a-SiO2 (4.1 OH/nm²), surface O atom (bonded to Si, and to Si of the adsorbate; 0.4 Å below the adsorbate-free surface's top heavy atom) beside the adsorbed product of the step O-H* + SiH2(NEt2)2 → O-SiH2(NEt2)* + HNEt2, adsorption density 0.69 nm⁻²
functional: r2SCAN ΔSCF on r2SCAN+rVV10 geometries
remark: its lab check passed, but had no case like this; one small patch, and a learned potential made the glass; the surface is metastable, as it has a lower form; the product may have lower forms
oxygen 1s ionisation energy referred to the adsorbate-free surface's vacuum level after calibration against a single measured line: 538.13 eV
oxygen 1s core-electron binding energy shift (ΔCEBE) from the same level in the substrate: -0.08 eV
initial-state component of the O 1s binding energy shift with respect to the substrate line: -0.11 eV
final-state contribution to the O 1s core-level shift relative to the substrate peak: 0.03 eV